Simulation summary

When thermal ALD of Ru on Ru(0001) from [RuCl2(CO)3]2, then Si2H6 (doses: 10 Pa for 2 s then 100 Pa for 10 s, with 5 s purges) is calculated with a mean-field microkinetic model on optB88-vdW//rev-vdW-DF2 (worse than guessing on published processes) (remark: this model missed its lab check; the model has no sink for the precursor's carbon, so any that stays limits growth; some by-products' volatility is assumed; unlimited, CVD-like growth from an endless supply of gas), the net GPC (Ru, 400 °C) is 34 atoms/nm².